Computed values

GLLB-SC run on B4 MgSe finished: computed bandgap energy = 4.99 eV [measured: MgSe (zinc blende, F-43m): band gap 4.05 eV (300 K)]
vdW-DF2 run on B1 Rh6 Zn5(001) surface (space group Immm), 18.4-Å-thick slab finished: computed bandgap energy = 0.00 eV
r2SCAN run on Mo3 Nb4 V2(10-10) surface (space group P-3m1), 3.9-Å-thick slab finished: computed bandgap energy = 0.00 eV
mBEEF run on P1 Pd4(001) surface (space group I4₁/a), 8.3-Å-thick slab finished: computed bandgap energy = 0.00 eV
OFR2 run on Mg1 S3 Zn2(010) surface (space group Imm2), 5.8-Å-thick slab (remark: doubtful: the result may owe much to the strain of another method's geometry) finished: computed bandgap energy = 2.80 eV
PBEsol run on Mg1 Rh2 Si2 Y1 (space group C2/m) finished: computed bandgap energy = 0.00 eV
HISS run on La1 Mg1 Pd2(10-10) surface (space group R-3m), 7.8-Å-thick slab finished: computed bandgap energy = 0.00 eV
HSE06 run on S1 Se2 Te2 Zn5(100) surface (space group I-4m2), 8.2-Å-thick slab finished: computed bandgap energy = 2.41 eV